Computed values

formula; symmetry; system; method; result
Mo3Cu4Al4; Cm, no. 8; Ag_Cu center (site 4 of 4), 1 of 12 replaced; r2SCAN+rVV10; substitution energy 0.88 eV
Hf6MoAl; I4/mmm, no. 139; -; r2SCAN+rVV10+SOC; theoretical band gap 0.00 eV
MgLa2Au3Ga4; P-4m2, no. 115; neutral V_Ga center (site 2 of 3), 30-site supercell; DFT-PBEsol; density of states within about 0.4 eV of the Fermi level 0.560 states/eV per atom
B-vanadia; -; Hf_V center, 25% Hf-doped; GW (G0W0@r2SCAN); theoretical gap between filled and empty levels 1.591 eV
SrCa2Au3; P4/mmm, no. 123; (101)-oriented surface, 3.4 Å slab; hybrid DFT (HSE06); density of states within about 0.2 eV of the Fermi level 0.546 states/eV per atom
WPt5; R32, no. 155; -; DFT (r2SCAN); lowest optical phonon at the zone centre (negative if imaginary) 67.90 cm⁻¹
SrRh2Ga2; I4/mmm, no. 139; neutral V_Ga center, vs. pure elements, 25 atoms/cell; DFT (r2SCAN); formation energy 2.93 eV
In2ScAg3; P4/mmm; -; LAK; density of states within about 0.4 eV of the Fermi level 0.459 states/eV per atom